1. Ag2InSbSe4 (space group I-4m2), +1% biaxial strain in the (001) plane: r2SCAN electronic DOS in a window of about ±0.2 eV centered on the Fermi energy 0.237 states/eV per atom, E_strained − E_unstrained 1.917 meV atom⁻¹, average in-plane stress (tensile positive) 1.284 GPa
2. SnNiRu₂ (space group P4/mmm): HSE06 electronic DOS in a window of about ±0.2 eV centered on the Fermi energy 0.494 states/eV per atom, average vF 4.311 10⁵ m/s
3. Cr₃V₃Ge₂ (space group R32), +1.6% biaxial strain parallel to (0001), zero out-of-plane strain: PBEsol electronic DOS in a window of about ±0.2 eV centered on the Fermi energy 0.511 states/eV per atom, E_strained − E_unstrained 10.06 meV atom⁻¹, average in-plane stress (tensile positive) 7.938 GPa
4. SnTaTi₂ (space group P4₂/mmc), +2% biaxial strain parallel to (001), zero out-of-plane strain: r2SCAN+SOC electronic DOS in a window of about ±0.2 eV centered on the Fermi energy 1.571 states/eV per atom, E_strained − E_unstrained 14.72 meV atom⁻¹, average in-plane stress (tensile positive) 6.054 GPa
5. Sc2CoAs (space group Amm2): r2SCAN electronic DOS in a window of about ±0.2 eV centered on the Fermi energy 0.682 states/eV per atom, average vF 2.039 10⁵ m/s
6. Al₄NAs₃ (space group Amm2), P = 8 GPa: PBEsol electronic DOS in a window of about ±0.2 eV centered on the Fermi energy 0.130 states/eV per atom
7. Pd₂ScSb (space group Fm3̄m): PBEsol+SOC electronic DOS in a window of about ±0.2 eV centered on the Fermi energy 0.350 states/eV per atom, average vF 4.628 10⁵ m/s
8. RuPdEuGe₂ (space group I4̄m2): PBEsol (remark: doubtful: the average over energy may be far from the value at the Fermi level itself, and can even change the other way) electronic DOS in a window of about ±0.2 eV centered on the Fermi energy 1.050 states/eV per atom, spin polarization near EF 63.22 %
9. germanium-IV: LDA electronic DOS in a window of about ±0.2 eV centered on the Fermi energy 0.241 states/eV per atom
10. W (space group Im-3m), -1.5% uniaxial strain along [111]: LDA (remark: doubtful: the pseudopotential, basis or grid may have caused an error) electronic DOS in a window of about ±0.2 eV centered on the Fermi energy 0.587 states/eV per atom
11. Cu3Ag2In (space group C2), on the lattice of Ag2Au3In: r2SCAN electronic DOS in a window of about ±0.2 eV centered on the Fermi energy 0.321 states/eV per atom
12. D019 MoCo3 (space group P63/mmc), +1% biaxial strain in the (0001) plane: PBEsol+SOC electronic DOS in a window of about ±0.2 eV centered on the Fermi energy 0.794 states/eV per atom, maximum spin magnetic moment on a single atom 0.340 μ_B, max. abs. orbital moment on a single atom 0.012 μ_B